DFT results

r2SCAN+SOC predicts that the (1 0 0) surface of Au₂Cu₈Ge (#12) (12.6 Å thick film) has a surface energy per unit area of 1.2 J m-2.
r²SCAN predicts that Yb₈AlPt₇Bi₈ (#115) (far configuration) has a closest separation of the Al atom pair of 6.740 Å.
PBEsol predicts that a Pd dopant on a Ta site (PdTa) in orthorhombic lanthanum orthotantalate (dopant: Pd, 25%) (remark: doubtful: the cells may be in different spin or electronic states, so their differences needn't come from the stated change) has a largest on-site spin moment of 0.292 Bohr magnetons.
MACE-MPA-0 (machine-learned potential) predicts that Fe₄Co (#164) has a volume of 12 A^3/atom.
PBEsol predicts that ZrIrCoZn (F-43m) has a compression modulus of 200 GPa.
SG4 predicts that a Cl dopant on a N site (ClN) (4-fold site) in SrHf₂N₃ (#12) (on 1 of 15 sublattice sites) (remark: doubtful: it includes the strain energy of another functional's geometry) has a ΔE_sub of 3.2 eV.
r²SCAN gives the (001) surface of celestine (SrSO4) (Pnma) (6.9 Å film) a CBM depth below vacuum of 1.4 eV.
WC predicts that a (110) film of Hf5In3 (about 11 Å thick ({100} on the underlying cubic axes), with Ga for the outermost In) has a N(E) within ~0.2 eV of E_F of 0.989 states/eV per atom.
HSE06 predicts that the (1 0 0) surface of MnAuO₃ (#11) (8.9 Å thick film) (remark: not the ground state) has a CBM depth below vacuum of 7.5 eV.
SG4 gives a Ge dopant on a Sb site (GeSb) in Cu₄InSb (#216) (on 1 of 4 sublattice sites) (remark: doubtful) a ΔE_sub of 0.0 eV.
HSE06 gives the (1 0 0) surface of Mg₂Cd₃STe₄ (#44) (9.0 Å thick film) a calculated energy gap of 2.8 eV.
MS0 gives InGa₃AlP₅ (#44) a calculated lowest direct bandgap of 1.893 eV.